HSE12s predicts that Ni<sub>3</sub>In (0001) in #194 (8.3 Å thick film) (remark: doubtful: it includes the strain energy of another functional's geometry) has a surface energy σ of 0.5 J/m2. DFT (PBEsol) gives neutral platinum on the nickel site (Pt<sub>Ni</sub>) in PtNiF<sub>2</sub> in #166 (36-atom supercell, elemental reference states) an E<sub>form</sub> of 4.4 eV.